Computed values

CCSD(T)//ωB97X-D3(BJ) predicts that the gas-phase dissociative electron attachment e⁻ + nBuSH → nPr⁻ + CH2SH (parent molecule: 1-butanethiol) (remark: not checked against measurements) has a reaction threshold energy from thermochemistry at 0 K of 3.54 eV.
ωB97M-V//ωB97X-D3(BJ) predicts that the gas-phase dissociative electron attachment e⁻ + GeCl3(OMe) → GeCl2(OMe)⁻ + Cl (remark: not checked against measurements) has a reaction threshold energy from thermochemistry at 0 K of 0.30 eV.
ωB97M-V//ωB97X-D3(BJ) predicts that the gas-phase dissociative ionization e⁻ + CF3CF=CHF → CHF=CF + CF3⁺ + 2 e⁻ (parent molecule: (Z)-1,2,3,3,3-pentafluoropropene) has a reaction threshold energy from thermochemistry at 0 K of 13.69 eV.
CCSD(T)//ωB97X-D3(BJ) predicts that the gas-phase dissociative ionization e⁻ + SbH2(iPr) → SbH(iPr) + H⁺ + 2 e⁻ (remark: not checked against measurements) has a reaction threshold energy from thermochemistry at 0 K of 16.39 eV.
B2GP-PLYP-D3(BJ)//ωB97X-D3(BJ) gives the gas-phase ion-pair formation e⁻ + W(CO)4(SMe2) → W(CO)4⁻ + Me2S⁺ + e⁻ (remark: not checked against measurements) a reaction threshold energy from thermochemistry at 0 K of 8.46 eV.
ωB97M-V//ωB97X-D3(BJ) predicts that the gas-phase ion-pair formation e⁻ + IrCp(CO)(OH2) → Ir(CO)(OH2)⁺ + Cp⁻ + e⁻ (remark: not checked against measurements) has a reaction threshold energy from thermochemistry at 0 K of 8.60 eV.
ωB97M-V//ωB97X-D3(BJ) predicts that the gas-phase dissociative electron attachment e⁻ + Ir(EtCp)(C2H4)2 → Ir(EtCp)(C2H4)⁻ + C2H4 (remark: not checked against measurements) has a reaction threshold energy from thermochemistry at 0 K of 1.21 eV.
ωB97M-V//ωB97X-D3(BJ) gives the gas-phase DEA pathway from AlF3(CO) to F plus an AlF2(CO)⁻ ion consisting of weakly bound subunits (remark: not checked against measurements) a reaction threshold energy from thermochemistry at 0 K of 5.01 eV.